Crystal, Symmetry, System, Method, Workfunction [eV]
Ba2YS3, P-3m1, "(11-20) surface, 12.5 Å film", LDA, 1.83
Co2Cu2Al(001) slab, I4/mmm, t_film = 14.2 Å, BEEF-vdW, 4.70